Calculated properties

With LDA, we obtain for orthorhombic Zr$_{3}$SnO$_{8}$ in #71 a mixing energy relative to SnO$_{2}$ and ZrO$_{2}$ in the P42/mnm structure of 21.78 meV atom⁻¹.
With rSCAN, we obtain for tetragonal ZrSnO$_{4}$ in #109 (remark: doubtful: it includes the strain energy of another functional's geometry) a mixing energy relative to SnO$_{2}$ and ZrO$_{2}$ in the P42/mnm structure of 35.98 meV atom⁻¹.
Calculations on orthorhombic ZrSn$_{3}$O$_{8}$ in #71 with rigid-ion Morse (force field) yield a mixing energy relative to SnO$_{2}$ and ZrO$_{2}$ in the P42/mnm structure of 2.241 meV atom⁻¹.